Simulation summary

Within r2SCAN, Ge at the Sn position (GeSn) in cubic SnSe₂O₆ [Pa3̄, No. 205] (1 in 4) (remark: doubtful) is found to have a change in volume per atom of -3.857 %.